A C atom (in C2H6Al; bonded to 3 H and Al; one of 2 alike) of the adsorbed product of the step AlMe3 → AlMe2* + Me* on clean (100)-oriented TiN surface (adsorption density 0.86 nm⁻²) was studied in r2SCAN ΔSCF on r2SCAN+rVV10 geometries (remark: not checked against measurements; the program warned about the relaxation's electronic state; the product may have lower forms), where its core-level C 1s binding-energy shift (relative to C bonded to 3 H and Al in gaseous AlMe3, after adding the adsorbate-free surface's work function) equals -2.51 eV, its initial-state part of the C 1s shift (relative to C bonded to 3 H and Al in gaseous AlMe3, after adding the adsorbate-free surface's work function) equals -0.15 eV and its final-state (screening) part of the C 1s shift (relative to C bonded to 3 H and Al in gaseous AlMe3, after adding the adsorbate-free surface's work function) equals -2.36 eV.

Within PBEsol ΔSCF on r2SCAN+rVV10 geometries, a C atom (in C4H10Ga; bonded to 2 H, C and Ga; C-C 1.53 Å, C-Ga 1.96 Å) of reacted GaEt3 (split into C4H10Ga (on O) and C2H5 (on Ga)) on β-Ga2O3 (010) surface without adsorbates (adsorption density 0.73 nm⁻²) (remark: not checked against measurements; the surface is metastable, as it has a lower form; other products may be lower) is found to have a core-level C 1s binding-energy shift (relative to C bonded to 2 H, C and Ga in gaseous GaEt3) of 0.09 eV.

Within PBEsol ΔSCF on r2SCAN+rVV10 geometries, a C atom (bonded to O and 2 C, and to Pt of the surface; C-O 1.36 Å, C-C 1.49 to 1.53 Å, C-surface Pt 2.11 Å) of intact adsorbed hexafluoroacetylacetone (enol) on bare (111)-oriented platinum surface (adsorption density 0.94 nm⁻²) (remark: not checked against measurements) is found to have a core-level C 1s binding-energy shift (relative to C bonded to O and 2 C in gaseous Hhfac, 1.23, 1.43 and 1.54 Å from its heavy neighbours, after adding the adsorbate-free surface's work function) of -2.88 eV.

A C atom (bonded to 2 H, O and C) of intact adsorbed BuOH on bare Co(0001) (coverage 1.19 per nm²) was studied in r2SCAN ΔSCF on r2SCAN+rVV10 geometries (remark: not checked against measurements), where its core-level C 1s binding-energy shift (relative to C bonded to 2 H, O and C in gaseous BuOH, after adding the adsorbate-free surface's work function) equals -0.62 eV, its initial-state part of the C 1s shift (relative to C bonded to 2 H, O and C in gaseous BuOH, after adding the adsorbate-free surface's work function) equals 1.58 eV and its final-state (screening) part of the C 1s shift (relative to C bonded to 2 H, O and C in gaseous BuOH, after adding the adsorbate-free surface's work function) equals -2.20 eV.

A C atom (in C9H17N2Zr; bonded to 3 H and N; one of 4 alike) of the adsorbed product of the step O-H* + ZrCp(NMe2)3 → O-Zr(C5H5)(NMe2)2* + HNMe2 on amorphous Ta2O5 with 4.7 OH per nm² (coverage 0.79 per nm²) was studied in HSE06 ΔSCF on r2SCAN+rVV10 geometries (remark: not checked against measurements; one small patch, and a learned potential made the glass; the surface is metastable, as it has a lower form; the product may have lower forms), where its core-level C 1s binding-energy shift (relative to C bonded to 3 H and N in gaseous ZrCp(NMe2)3) equals -0.18 eV.

Within PBEsol ΔSCF on r2SCAN+rVV10 geometries, a C atom (bonded to 3 H and Zn, and to Mo of the surface) of intact adsorbed ZnMe2 on bare Mo(110) (coverage 0.89 per nm²) (remark: not checked against measurements; at best metastable, as a reacted form is lower) is found to have a core-level C 1s binding-energy shift (relative to C bonded to 3 H and Zn in gaseous ZnMe2, after adding the adsorbate-free surface's work function) of -1.58 eV.

Within PBEsol ΔSCF on r2SCAN+rVV10 geometries, a C atom (bonded to 3 H and C) of intact adsorbed acetic acid on AlN(0001) with 3/4 ML of F (1 ML = one per top-layer Al atom) (adsorption density 1.00 nm⁻²) (remark: not checked against measurements; the slab has an unscreened polarization field; a bond of the surface opens) is found to have a core-level C 1s binding-energy shift (relative to C bonded to 3 H and C in gaseous AcOH) of 0.49 eV.

A C atom (in C8H11O2Si; bonded to 3 H and O; one of 2 alike) of the adsorbed product of the step O-H* + SiPh(OMe)3 → O-SiPh(OMe)2* + MeOH on α-cristobalite SiO2(101) slab with single (Q3) silanols at a coverage of 4.9 nm⁻² (adsorption density 0.61 nm⁻²) was studied in HSE06 ΔSCF on r2SCAN+rVV10 geometries (remark: not checked against measurements; the product may have lower forms), where its core-level C 1s binding-energy shift (relative to C bonded to 3 H and O in gaseous SiPh(OMe)3) equals 0.07 eV.

A C atom (bonded to 3 H and O) of intact adsorbed MeOH on clean (10-10)-oriented GaN surface (adsorption density 1.01 nm⁻²) was studied in PBEsol ΔSCF on r2SCAN+rVV10 geometries (remark: not checked against measurements; at best metastable, as a reacted form is lower), where its core-level C 1s binding-energy shift (relative to C bonded to 3 H and O in gaseous MeOH) equals -0.48 eV.

Within r2SCAN ΔSCF, a defect pair of substitutional C on the P site and substitutional C on the P site in cubic indium phosphide (space group F-43m) (charge +2, atom: C with 1 C at 1.26 Å and 3 In at 2.35 to 2.53 Å, part of the defect) (remark: such values missed their lab check; one k-point can split like atoms by about 0.3 eV) is found to have a core-level C 1s binding-energy shift (relative to C on P's site at charge -1) of 2.03 eV, an initial-state part of the C 1s shift (relative to C on P's site at charge -1) of 1.08 eV and a final-state (screening) part of the C 1s shift (relative to C on P's site at charge -1) of 0.95 eV.

A C atom (in C3H9Si; bonded to 3 H and Si; one of 3 alike) of reacted SiMe3Cl (split into C3H9Si (on O) and Cl (on La)) on bare hexagonal La2O3(0001) surface (adsorption density 0.83 nm⁻²) was studied in HSE06 ΔSCF on r2SCAN+rVV10 geometries (remark: not checked against measurements; other products may be lower; a little less sure, as it converged slowly), where its core-level C 1s binding-energy shift (relative to C bonded to 3 H and Si in gaseous SiMe3Cl) equals -1.12 eV.

A C atom (bonded to 2 H, C and Si) of intact adsorbed Si(nPr)(OMe)3 on hydroxylated anatase TiO2(001) slab with 4.7 terminally bound OH per nm² of surface (adsorption density 0.78 nm⁻²) was studied in HSE06 ΔSCF on r2SCAN+rVV10 geometries (remark: not checked against measurements; the real surface's full reconstruction is left out), where its core-level C 1s binding-energy shift (relative to C bonded to 2 H, C and Si in gaseous Si(nPr)(OMe)3) equals -0.27 eV.

Within RPBE ΔSCF on r2SCAN+rVV10 geometries, a C atom (in C2H6In; bonded to 3 H and In; one of 2 alike) of the adsorbed product of the step InMe3 → InMe2* + Me* on 0.25 ML O(hcp)/Ru(0001)-(2×2) (adsorption density 0.99 nm⁻²) (remark: not checked against measurements; the product may have lower forms) is found to have a core-level C 1s binding-energy shift (relative to C bonded to 3 H and In in gaseous InMe3, after adding the adsorbate-free surface's work function) of 0.10 eV.

A C atom (in C5HF6O2; bonded to 3 F and C; one of 2 alike) of reacted hexafluoroacetylacetone (enol) (split into C5HF6O2 (on Ta) and H (on Ta)) on bare θ-TaN(0001), ending in Ta (adsorption density 1.12 nm⁻²) was studied in r2SCAN ΔSCF on r2SCAN+rVV10 geometries (remark: not checked against measurements; the surface is metastable, as it has a lower form; other products may be lower), where its core-level C 1s binding-energy shift (relative to C bonded to 3 F and C in gaseous Hhfac, a mean over 2 such atoms, after adding the adsorbate-free surface's work function) equals -2.33 eV, its initial-state part of the C 1s shift (relative to C bonded to 3 F and C in gaseous Hhfac, a mean over 2 such atoms, after adding the adsorbate-free surface's work function) equals -0.13 eV and its final-state (screening) part of the C 1s shift (relative to C bonded to 3 F and C in gaseous Hhfac, a mean over 2 such atoms, after adding the adsorbate-free surface's work function) equals -2.20 eV.

Within HSE06 ΔSCF on r2SCAN+rVV10 geometries, a C atom (in C2H6N; bonded to 3 H and N; one of 2 alike) of the adsorbed product of the step Ta(NMe2)5 → Ta(NMe2)4* + NMe2* on bare Ge(100) slab with p(2×2) dimer buckling (adsorption density 0.78 nm⁻²) (remark: not checked against measurements; the product may have lower forms) is found to have a core-level C 1s binding-energy shift (relative to C bonded to 3 H and N in gaseous Ta(NMe2)5) of -0.36 eV.

Within HSE06 ΔSCF on r2SCAN+rVV10 geometries, a C atom (in C5H7O2; bonded to 3 H and C; one of 2 alike) of reacted acetylacetone (enol) (split into C5H7O2 (on Hf) and H (on O)) on hydroxyl-covered monoclinic HfO2(001) with a bridging OH density of 7.6 × 10¹⁴ cm⁻² (adsorption density 0.95 nm⁻²) (remark: not checked against measurements; other products may be lower) is found to have a core-level C 1s binding-energy shift (relative to C bonded to 3 H and C in gaseous Hacac, a mean over 2 such atoms) of -1.16 eV.

A C atom (bonded to 3 H and C) of intact adsorbed EtNH2 on bare Si(100), with buckled dimers (p(2×2)) (coverage 0.85 per nm²) was studied in HSE06 ΔSCF on r2SCAN+rVV10 geometries (remark: not checked against measurements), where its core-level C 1s binding-energy shift (relative to C bonded to 3 H and C in gaseous EtNH2) equals 0.24 eV.

Within HSE06 ΔSCF on r2SCAN+rVV10 geometries, a C atom (in C4H12HfN2; bonded to 3 H and N; one of 4 alike) of the adsorbed product of the step N-H* + N-Hf(NMe2)3* → (N)2Hf(NMe2)2* + HNMe2 (earlier: Hf(NMe2)4 binds at N-H and loses NMe2 as HNMe2) on β-Si3N4(0001) surface with 6.0 NH2 and 6.0 NH groups per nm² (adsorption density 0.67 nm⁻²) (remark: not checked against measurements; the product may have lower forms) is found to have a core-level C 1s binding-energy shift (relative to C bonded to 3 H and N in gaseous Hf(NMe2)4, a mean over 8 such atoms) of -1.17 eV.

A C atom (in C2H5; bonded to 3 H and C) of reacted ZnEt2 (split into C2H5Zn (on C and Si) and C2H5 (on Si)) on unterminated 4H-SiC(11-20) surface (adsorption density 0.93 nm⁻²) was studied in PBEsol ΔSCF on r2SCAN+rVV10 geometries (remark: not checked against measurements; other products may be lower), where its core-level C 1s binding-energy shift (relative to C bonded to 3 H and C in gaseous ZnEt2) equals -0.20 eV.

A C atom (in C6H18N3Sn; bonded to 3 H and N; one of 6 alike) of reacted Sn(NMe2)4 (split into C6H18N3Sn (on Cu) and C2H6N (on Cu)) on bare (100)-oriented copper surface (adsorption density 0.99 nm⁻²) was studied in PBEsol ΔSCF on r2SCAN+rVV10 geometries (remark: not checked against measurements; other products may be lower), where its core-level C 1s binding-energy shift (relative to C bonded to 3 H and N in gaseous Sn(NMe2)4, after adding the adsorbate-free surface's work function) equals -0.96 eV.

Within HSE06 ΔSCF on r2SCAN+rVV10 geometries, a C atom (in C5HF6O2; bonded to O and 2 C; one of 2 alike) of reacted hexafluoroacetylacetone (enol) (split into C5HF6O2 (on Zr) and H (on O)) on clean monoclinic ZrO2(-111) slab (adsorption density 0.75 nm⁻²) (remark: not checked against measurements; other products may be lower; less sure, as electrons probably drifted into a level that the hole pulls down) is found to have a core-level C 1s binding-energy shift (relative to C bonded to O and 2 C in gaseous Hhfac, a mean over 2 such atoms) of -1.34 eV.

Within PBEsol ΔSCF on r2SCAN+rVV10 geometries, a C atom (in C5H7O2; bonded to H and 2 C) of reacted acetylacetone (enol) (split into C5H7O2 (on Zn) and H (on O)) on hydroxylated wurtzite ZnO(10-10) with 3.0 on-top OH, 3.0 μ-OH and 3.0 H2O per square nanometre (adsorption density 0.75 nm⁻²) (remark: not checked against measurements; other products may be lower) is found to have a core-level C 1s binding-energy shift (relative to C bonded to H and 2 C in gaseous Hacac) of -1.33 eV.

Within PBEsol ΔSCF on r2SCAN+rVV10 geometries, a C atom (bonded to 3 H and Si; one of 3 alike) of intact adsorbed SiMe3(OH) on amorphous Al2O3 bearing 7.2 OH groups per square nanometer (adsorption density 0.90 nm⁻²) (remark: not checked against measurements; one small patch, and a learned potential made the glass; the surface is metastable, as it has a lower form) is found to have a core-level C 1s binding-energy shift (relative to C bonded to 3 H and Si in gaseous SiMe3(OH)) of 0.19 eV.

Within HSE06 ΔSCF on r2SCAN+rVV10 geometries, a C atom (in C2H3O2; bonded to 3 H and C) of the adsorbed product of the step OH* + AcOH → OAc* + H2O on hydroxylated rutile SnO2(110), with 4.7 terminal OH and 4.7 bridging OH per nm² (coverage 0.78 per nm²) (remark: not checked against measurements; the product may have lower forms) is found to have a core-level C 1s binding-energy shift (relative to C bonded to 3 H and C in gaseous AcOH) of -1.30 eV.